Computed values

crystal & symmetry & functional & remark & hole mass (harmonic mean over directions) [m_e] \\
\hline
CaSiSeO$_6$ & P312, No. 149 & HSE06 & doubtful & 5.108 \\